DFT results

We ran GGA-PBEsol on BiIn2Au2 [Cmc21] and found that its bulk modulus K is 69 GPa. We ran r²SCAN on Ga4YLaCa2SiGe3 [Cm] and found that its calculated band-gap energy is 0.00 eV. When a neutral nitrogen interstitial in AgPd [P-6m2] (36-atom cell, Pd-rich) is calculated with r²SCAN, the defect formation enthalpy ΔHf is 2.01 eV. We ran HSE06 on the (10-10) surface of Au5CuSn6 [P-31m] (12.9 Å film) and found that its vacuum work function is 4.42 eV.